DFT results

the Sc3InAlN5(010) surface (Imm2) (9.0 Å thick layer) was studied in hybrid DFT (HSE06), where its electron affinity equals 2.5 eV.